orthorhombic BaO2 in Cmcm, -3.6% uniaxial strain along [010]
functional: B3LYP
remark: doubtful: the k-points may have missed a band edge, or a crossing of bands
calculated band gap: 4.6 eV

Cs2AgGaF6 in Fm-3m
functional: r²SCAN+D3(BJ)-ATM
highest zone-centre vibration of the computed cell: 519.0 cm⁻¹

tetragonal ordered SrTe0.25Se0.75 in P4/mmm
functional: r²SCAN+D3(BJ)
remark: doubtful
electron effective mass: 0.36 electron masses

orthorhombic ordered BaMg0.5Cd1.5Ge2 in C222
functional: WC
calculated band gap: 0.0 eV